First-principles data

| formula | symmetry | case | functional | remark | ¹⁷⁷Hf isotropic hyperfine parameter a$_{iso}$ [MHz] | ¹⁷⁷Hf anisotropic hyperfine parameter b (A∥ = a + 2b) [MHz] |
|---|---|---|---|---|---|---|
| hafnium zirconate (HfZrO$_{4}$) | Pc | nearest-neighbor $\mathrm{H_{i}}$–$\mathrm{La_{Hf}}$ pair, polar orthorhombic phase, Hf and Zr in alternate (001) planes, charge +1, spin 1/2, about C1 symmetry, nucleus: Hf with 7 O at 2.03 to 2.25 Å, 2.09 Å from the atom with the most spin | PBEsol on HSE06 geometries | a lower, rearranged state exists; the isotropic part lacks core polarization | -17.2 | -0.72 |